{"formula": "Al + Cu system (two neutral atoms in free space)", "case": "pair energy minus the sum of the isolated-atom energies, lowest state found", "xc": "scalar-relativistic MP2", "remark": "not checked against measurements", "interaction energy (1.1 Å apart) [eV]": 33.90, "interaction energy (1.2 Å apart) [eV]": 21.47, "interaction energy (1.3 Å apart) [eV]": 13.64, "interaction energy (1.4 Å apart) [eV]": 8.274, "interaction energy (1.5 Å apart) [eV]": 4.598, "interaction energy (1.6 Å apart) [eV]": 2.070}
{"formula": "Hg + Pb system (two neutral atoms in free space)", "case": "pair energy minus the sum of the isolated-atom energies, lowest state found", "xc": "scalar-relativistic Hartree-Fock", "remark": "not checked against measurements; lacks spin-orbit coupling, which matters here", "interaction energy (1.2 Å apart) [eV]": 181.4, "interaction energy (1.3 Å apart) [eV]": 119.8, "interaction energy (1.4 Å apart) [eV]": 78.98, "interaction energy (1.5 Å apart) [eV]": 52.08, "interaction energy (1.6 Å apart) [eV]": 34.47, "interaction energy (1.8 Å apart) [eV]": 15.22}